Calculated properties

Crystal, System, Theory, Remark, Result
bare TiN(100), "reaction [C6H6N]* + WOCl4 → Cl* + [C6H6N]WOCl3 at a full inhibitor layer of aniline (bound by aniline → C6H6N* + ½ H2; 4.5 per nm²), 1.78 nm² cell, gas at 10 Pa", transition-state theory on optB88-vdW//r2SCAN+rVV10, "not checked against measurements; from a constrained structure, not a true saddle; in the adsorbed product the ligand only bridges to the surface; other bonds change too; the adsorbed precursor is ionized, so this holds only at about one per cell; the top may be a constrained point on the way into the layer; with estimated vibrations", "log10 of the net rate per site in s⁻¹ at 250 °C, ignoring competing reactions -10.1; log10 of the net rate per site in s⁻¹ at 400 °C, ignoring competing reactions -8.2; log10 of the net rate per site in s⁻¹ at 550 °C, ignoring competing reactions -7.0"
bare (110) face of tungsten, "reaction Zr(NMe2)4 → Zr(NMe2)3* + NMe2* (Zr(NMe2)4 = tetrakis(dimethylamido)zirconium) at a full inhibitor layer of butanethiol (bound by BuSH → C4H9S* + ½ H2; 6.1 per nm²), less one molecule per cell,, 1.48 nm² cell, gas at 10 Pa", transition-state theory on rev-vdW-DF2//r2SCAN+rVV10, "not checked against measurements; a surface atom is drawn up, over an unknown barrier; from a constrained structure, not a true saddle; the final products' energy is unknown; the reference layer relaxed to a lower form; with estimated vibrations", "log10 of the net rate per site in s⁻¹ at 150 °C, ignoring competing reactions -67.9; log10 of the net rate per site in s⁻¹ at 250 °C, ignoring competing reactions -56.2; log10 of the net rate per site in s⁻¹ at 350 °C, ignoring competing reactions -48.2"
amorphous HfO2 surface bearing 6.7 OH groups per nm², "reaction C8H17S* + H2O → OctSH + OH* at a full inhibitor layer of 1-octanethiol (bound by OctSH + OH* → C8H17S* + H2O; 4.2 per nm²), 1.19 nm² cell, gas at 10 Pa", transition-state theory on ωB97M-V//r2SCAN+rVV10, r2SCAN+rVV10 missed its lab check on layers' densities and losses; one patch of a glass that a learned potential made; the loss may only thin the layer, "log10 of the net rate per site in s⁻¹ at 150 °C, ignoring competing reactions -1.8; log10 of the net rate per site in s⁻¹ at 250 °C, ignoring competing reactions 2.2; log10 of the net rate per site in s⁻¹ at 350 °C, ignoring competing reactions 2.2; log10 of the net rate per site in s⁻¹ at 450 °C, ignoring competing reactions 2.0"
a-MoO3 surface (4.1 OH nm⁻²) representing the native oxide of molybdenum, "reaction C6H11* + H2 → C6H12 + H* at a full inhibitor layer of 3-hexyne (bound by hexyne + H* → C6H11*; 2.7 per nm²), 1.46 nm² cell, gas at 10 Pa", transition-state theory on r2SCAN+rVV10, this method missed its lab check on layers' densities and losses; one patch of a glass that a learned potential made; the loss may only thin the layer, "log10 of the net rate per site in s⁻¹ at 150 °C, ignoring competing reactions -16.6; log10 of the net rate per site in s⁻¹ at 250 °C, ignoring competing reactions -12.8; log10 of the net rate per site in s⁻¹ at 350 °C, ignoring competing reactions -10.2; log10 of the net rate per site in s⁻¹ at 450 °C, ignoring competing reactions -8.3"
amorphous Al2O3 with 7.2 OH per nm², "reaction [C5H7O2]* + MoCl5 → Cl* + [C5H7O2]MoCl4* at a full inhibitor layer of acetylacetone (enol) (bound by Hacac + OH* → C5H7O2* + H2O; 3.6 per nm²), less one molecule per cell,, 1.11 nm² cell, gas at 10 Pa", transition-state theory on optB88-vdW//r2SCAN+rVV10, "not checked against measurements; an unconfirmed saddle; one patch of a glass that a learned potential made; the product can fall back, so it assumes a further step that takes 1 s; the slab has a lower form; with estimated vibrations", "log10 of the net rate per site in s⁻¹ at 250 °C, ignoring competing reactions -11.9; log10 of the net rate per site in s⁻¹ at 400 °C, ignoring competing reactions -12.3; log10 of the net rate per site in s⁻¹ at 550 °C, ignoring competing reactions -12.6"
amorphous Ta2O5 with 4.7 OH per nm² on which Mo(cht)(CO)3 has adsorbed as Mo(cht)(CO)2* with release of CO, "reaction Mo(cht)(CO)2* + H2 → MoH(CO)2(cht·H)* (with further changes of bonds), 1.27 nm² cell, gas at 10 Pa", transition-state theory on optB88-vdW//r2SCAN+rVV10, "not checked against measurements; a higher saddle may lie on the way; one patch of a glass that a learned potential made; other bonds change too; the product can fall back, so it assumes a further step that takes 1 s; the slab has a lower form", "log10 of the net rate per site in s⁻¹ at 150 °C, ignoring competing reactions -19.4; log10 of the net rate per site in s⁻¹ at 250 °C, ignoring competing reactions -17.8; log10 of the net rate per site in s⁻¹ at 350 °C, ignoring competing reactions -16.7; log10 of the net rate per site in s⁻¹ at 450 °C, ignoring competing reactions -15.9"
amorphous SiO2 surface bearing 4.1 OH groups per nm², "reaction [C4H12NSi]* + Mo(PhEt)2 → [C4H12NSi]Mo(PhEt)* + PhEt (Mo(PhEt)2 = bis(ethylbenzene)molybdenum) at a full inhibitor layer of bis(dimethylamino)dimethylsilane (bound by SiMe2(NMe2)2 + H* → SiC4H12N* + C2H7N; 2.1 per nm²), 1.45 nm² cell, gas at 10 Pa", transition-state theory on rev-vdW-DF2//r2SCAN+rVV10, "not checked against measurements; from a constrained structure, not a true saddle; one patch of a glass that a learned potential made; the slab has a lower form; with estimated vibrations", "log10 of the net rate per site in s⁻¹ at 250 °C, ignoring competing reactions -16.1"
bare (0001) face of ruthenium, "reaction Rh(acac)3 → C15H20O6Rh* + H* (by C-H scission; Rh(acac)3 = tris(acetylacetonato)rhodium) at a full inhibitor layer of aniline (bound by aniline → C6H6N* + ½ H2; 1.9 per nm²), 1.57 nm² cell, gas at 10 Pa", transition-state theory on rev-vdW-DF2//r2SCAN+rVV10, not checked against measurements; assumes that the H is carried off; with estimated vibrations, "log10 of the net rate per site in s⁻¹ at 150 °C, ignoring competing reactions -2.6; log10 of the net rate per site in s⁻¹ at 250 °C, ignoring competing reactions -3.2; log10 of the net rate per site in s⁻¹ at 350 °C, ignoring competing reactions -3.6"
"a-Si3N4 (F: 4.3 nm⁻², NH: 4.3 nm⁻²)", "reaction Hf(OtBu)4 → Hf(OtBu)3* + OtBu* (opening one of the surface's Si-N bonds; Hf(OtBu)4 = tetrakis(tert-butoxo)hafnium), 1.16 nm² cell, gas at 10 Pa", transition-state theory on ωB97M-V//r2SCAN+rVV10, "r2SCAN+rVV10 missed its lab check on sticking probabilities; a higher saddle may lie on the way; crowded by its periodic images; its edge-sharing tetrahedra may be unusually reactive; one patch of a glass that a learned potential made; the product can fall back, so it assumes a further step that takes 1 s; the slab has a lower form; with estimated vibrations", "log10 of the net rate per site in s⁻¹ at 150 °C, ignoring competing reactions -4.3; log10 of the net rate per site in s⁻¹ at 250 °C, ignoring competing reactions -7.0; log10 of the net rate per site in s⁻¹ at 350 °C, ignoring competing reactions -8.8; log10 of the net rate per site in s⁻¹ at 450 °C, ignoring competing reactions -10.2"
bare Cu(111), "reaction Ru(EtCp)2 → C14H17Ru* + H* (by C-H scission; Ru(EtCp)2 = bis(ethylcyclopentadienyl)ruthenium) at a full inhibitor layer of butanoic acid (bound by nPrCOOH → C4H7O2* + ½ H2; 6.1 per nm²), less one molecule per cell,, 1.48 nm² cell, gas at 10 Pa", transition-state theory on rev-vdW-DF2//r2SCAN+rVV10, "not checked against measurements; an unconfirmed saddle; assumes that the H is carried off; the inhibitors move aside, over an unknown barrier; with estimated vibrations", "log10 of the net rate per site in s⁻¹ at 150 °C, ignoring competing reactions -22.8; log10 of the net rate per site in s⁻¹ at 250 °C, ignoring competing reactions -18.6; log10 of the net rate per site in s⁻¹ at 350 °C, ignoring competing reactions -15.6"
bare (0001) face of cobalt, "reaction [C4H9O3P]H* + Ru(EtCp)2 → [C4H9O3P]Ru(EtCp)* + EtCpH (Ru(EtCp)2 = bis(ethylcyclopentadienyl)ruthenium) at a full inhibitor layer of butylphosphonic acid (bound by BuPO3H2 → PC4H10O3* + ½ H2; 5.4 per nm²), less one molecule per cell,, 1.47 nm² cell, gas at 10 Pa", transition-state theory on optB88-vdW//r2SCAN+rVV10, "not checked against measurements; from a constrained structure, not a true saddle; the final products' energy is unknown; with estimated vibrations", "log10 of the net rate per site in s⁻¹ at 150 °C, ignoring competing reactions -39.1; log10 of the net rate per site in s⁻¹ at 250 °C, ignoring competing reactions -31.9; log10 of the net rate per site in s⁻¹ at 350 °C, ignoring competing reactions -26.9"